Formula & Symmetry & System & Theory & E_surf [J/m^2] \\
\hline
InSbTe₂ & R3m & (011̄5) face & r2SCAN+rVV10 & 0.32 \\
Sr₂YTaO₆ (strontium yttrium tantalate) & I4/m & (114) face & r2SCAN & 1.36 \\
zeta-Fe2N-type tungsten semicarbide & - & (101) face & r2SCAN & 2.93 \\
MgZn3O4 & Pmn21 & (210) surface & r2SCAN & 1.20 \\